Computed values

HSE06's gap, shifted by Allen-Heine-Cardona theory (r2SCAN) and a learned potential's expansion (of a structure that only it relaxed) run on orthorhombic Al3ScC3 (Pnma) finished: band gap at 300 K using r2SCAN phonons = 0.80 eV